Calculated properties

1. TeBrCl (P21/c), light: 520, lifetime: 1, gap: HSE06, bands: semilocal: AMSET (on r2SCAN's bands) electron mobility in the cell 9.6 cm²/Vs, hole mobility μ_p in the solar cell 1.6 cm²/Vs
2. Cu2 Ge1 Mg1 Te4 (I-42m, no. 121): AMSET (on r2SCAN's bands) electron mobility in the cell 583.5 cm²/Vs, hole mobility μ_p in the solar cell 329.2 cm²/Vs
3. Cl3 Li1 Pb1 (R3c, no. 161): AMSET (on r2SCAN's bands) electron mobility in the cell 1.6 cm²/Vs, hole mobility μ_p in the solar cell 0.9 cm²/Vs
4. LiBi2Cl7 (P-1): AMSET (on r2SCAN's bands) electron mobility in the cell 1.2 cm²/Vs, hole mobility μ_p in the solar cell 1.6 cm²/Vs
5. Ba1 O1 Se1 Zn1 (P63mc, no. 186): AMSET (on r2SCAN's bands) electron mobility in the cell 90.7 cm²/Vs, hole mobility μ_p in the solar cell 13.7 cm²/Vs
6. S1 Sc2 Se2 (C2/m, no. 12): AMSET (on r2SCAN's bands) electron mobility in the cell 59.7 cm²/Vs, hole mobility μ_p in the solar cell 57.3 cm²/Vs
7. Cs2In2As2O (C2/m): AMSET (on r2SCAN's bands) electron mobility in the cell 82.3 cm²/Vs, hole mobility μ_p in the solar cell 8.8 cm²/Vs
8. LaGaTe2 (R-3m), light: 638, lifetime: 1, gap: HSE06, bands: semilocal: AMSET (on r2SCAN's bands) electron mobility in the cell 27.0 cm²/Vs, hole mobility μ_p in the solar cell 103.1 cm²/Vs
9. Pt1 S1 Sn1 (P213, no. 198): AMSET (on r2SCAN's bands) electron mobility in the cell 30.6 cm²/Vs, hole mobility μ_p in the solar cell 237.2 cm²/Vs
10. Ba1 S3 Sn1 (Pnma, no. 62): AMSET (on r2SCAN's bands) electron mobility in the cell 19.4 cm²/Vs, hole mobility μ_p in the solar cell 9.6 cm²/Vs
11. ordered Sb2Se0.75S2.25 (P-1, no. 2): AMSET (on r2SCAN's bands) electron mobility in the cell 37.3 cm²/Vs, hole mobility μ_p in the solar cell 8.4 cm²/Vs
12. As1 Cu1 Ga2 S2 (I-4m2, no. 119): AMSET (on r2SCAN's bands) electron mobility in the cell 1156.4 cm²/Vs, hole mobility μ_p in the solar cell 93.4 cm²/Vs
13. sodium niobium oxide (R3c, no. 161): AMSET (on r2SCAN's bands) electron mobility in the cell 10.7 cm²/Vs, hole mobility μ_p in the solar cell 2.4 cm²/Vs